compound; space group; case; functional; result; lab value
NiAs-type ScTe; P63/mmc; B substituting for Te, 5.56% B; r²SCAN; "unit-cell edge length a 4.148 Å; c-axis length 6.798 Å; average of the 6 shortest interatomic distances from the doping site 2.491 Å; volume change per atom -1.323 %"; -
Hf2NbC3; P-3m1; -; r²SCAN; "unit-cell edge length a 3.240 Å; c-axis length 7.945 Å; density ρ 11.17 g/cm^3; average distance from each atom to its closest neighbor 2.283 Å; minimum interatomic distance 2.265 Å"; -
inverse perovskite Sc₃InN; -; Lu_In defect, with 14.3% lutetium; r²SCAN; "unit-cell edge length a 4.495 Å; average of the 12 shortest interatomic distances from the doping site 3.197 Å; volume change per atom 2.148 %"; -
Y₃CuGeS₇; P6₃; As_S defect (site 3 of 3), substituted fraction x = 1/14; HSE; "unit-cell edge length a 9.836 Å; c-axis length 5.846 Å; mean dopant–nearest-neighbour distance 2.331 Å; volume change per atom 1.234 %"; -
CoNiSi; Pnma; Pd_Si defect, substituted fraction x = 1/8; GGA-PBEsol; "unit-cell edge length a 4.887 Å; cell length b 3.656 Å; c-axis length 7.165 Å; average of the 10 shortest interatomic distances from the doping site 2.508 Å; volume change per atom 2.030 %"; -
Ca₂CdAsSb; Cmc2₁; Bi_Cd defect, substituted fraction x = 1/6; r²SCAN; "unit-cell edge length a 4.468 Å; cell length b 16.88 Å; c-axis length 7.591 Å; volume change per atom 2.331 %"; -
CsYIn2Br6; R3; -; r²SCAN; "unit-cell edge length a 8.254 Å; c-axis length 20.98 Å"; -
rock-salt CdO; -; -; r²SCAN; "unit-cell edge length a 4.724 Å; density ρ 8.088 g/cm^3; average distance from each atom to its closest neighbor 2.362 Å; minimum interatomic distance 2.362 Å"; a = 4.695 Å (298 K), density = 8150 kg/m³ (cubic, 298 K)
ZnIn2GeO6; R3; Cd substituting for In (site 1 of 2), 1 in 8; r²SCAN; "unit-cell edge length a 5.282 Å; c-axis length 13.89 Å; average of the 6 shortest interatomic distances from the doping site 2.251 Å; volume change per atom 0.018 %"; -
Sc₃Si₅; P1; -; r²SCAN; "unit-cell edge length a 5.327 Å; cell length b 6.913 Å; c-axis length 8.430 Å"; -
Pb₆S₅Te; C2/m; -; HSE; "unit-cell edge length a 7.413 Å; cell length b 12.91 Å; c-axis length 7.429 Å; density ρ 7.597 g/cm^3; average distance from each atom to its closest neighbor 2.956 Å; average distance from Te to its 6 nearest neighbors 3.164 Å"; -
Ba₅Ga₂Al₃Sn; P-6m2; -; r²SCAN; "unit-cell edge length a 5.989 Å; c-axis length 11.20 Å"; -
In₄NPAs₂; Pmm2; -; r²SCAN; "unit-cell edge length a 4.079 Å; cell length b 8.232 Å; c-axis length 5.728 Å"; -
NbCrPt₆; P4/mmm; Fe_Cr defect, substituted fraction x = 1/4; r²SCAN; "unit-cell edge length a 3.947 Å; c-axis length 7.852 Å; average of the 12 shortest interatomic distances from the doping site 2.785 Å; volume change per atom -0.179 %"; -
2H-GaS; -; Pb_Ga defect, with 25% lead; r²SCAN+D3(BJ); "unit-cell edge length a 3.647 Å; c-axis length 15.96 Å; average of the 4 shortest interatomic distances from the doping site 2.756 Å"; -
Ra₂ZnTeO₆; Fm-3m; Ga_Zn defect, substituted fraction x = 1/4; r²SCAN; "unit-cell edge length a 8.283 Å; average of the 6 shortest interatomic distances from the doping site 2.112 Å; volume change per atom 0.226 %"; -
Ba₂PdCuAl₆; R-3m; -; r²SCAN; "unit-cell edge length a 6.627 Å; c-axis length 17.96 Å"; -
Cd2GeAs4; Pnma; Bi substituting for Cd, 1 in 8; r²SCAN; "unit-cell edge length a 7.276 Å; cell length b 7.480 Å; c-axis length 13.02 Å; average of the 4 shortest interatomic distances from the doping site 2.901 Å; volume change per atom 2.038 %"; -
SrCuScN; P4/nmm; -; r²SCAN; "unit-cell edge length a 3.866 Å; c-axis length 10.52 Å; density ρ 4.436 g/cm^3; average distance from each atom to its closest neighbor 2.306 Å; mean nearest-neighbour distance of Sc 1.941 Å"; -
Ti₃VAl₂C₂; P-3m1; B_C defect (site 2 of 3), with 25% boron; r²SCAN; "unit-cell edge length a 3.030 Å; c-axis length 27.20 Å; average of the 6 shortest interatomic distances from the doping site 2.117 Å; volume change per atom 1.749 %"; -
Hf4Zr3N8; C2/m; W substituting for Zr (site 2 of 2), 1 in 6; r²SCAN; "unit-cell edge length a 8.996 Å; cell length b 9.014 Å; c-axis length 6.362 Å; average of the 6 shortest interatomic distances from the doping site 2.223 Å; volume change per atom -1.616 %"; -
Ti₄AuSiN₂; P-6m2; Ge_Si defect, substituted fraction x = 1/4; r²SCAN; "unit-cell edge length a 3.015 Å; c-axis length 13.12 Å; average of the 12 shortest interatomic distances from the doping site 2.846 Å; volume change per atom 0.451 %"; -
Hf2GaN; R-3m; -; r²SCAN; "unit-cell edge length a 3.200 Å; c-axis length 20.79 Å"; -
Sn₃Ge₄Si₅; Cm; -; r²SCAN; "unit-cell edge length a 21.30 Å; cell length b 4.070 Å; c-axis length 6.741 Å"; -